C₃₂H₂₆P₂O₄ [P-1]; DSH; calculated electronic band gap: 2.37 eV
Mg₄La₄Li₃CdIn₄ [P-43m]; DFT (PBEsol); V/N: 24.7 Å³ per atom
SrMoSe₄ [I4₁/amd]; DFT (PBEsol); hole effective mass (harmonic mean over directions): 1.332 m_e
V₂MnAl [P4₂/mmc]; DFT (r2SCAN); V/N: 12.6 Å³ per atom